formula	symmetry	system	theory	remark	heat of solution without zero-point correction [eV]	energy of dissolution (r2SCAN ZPVE included) [eV]
iridium	No. 225	one iodine atom captured by a single vacancy, I next to 12 Ir, including the vacancy's formation, I taken from HI with release of H2	PBEsol on rescaled r2SCAN geometries	not checked against measurements	4.25	4.25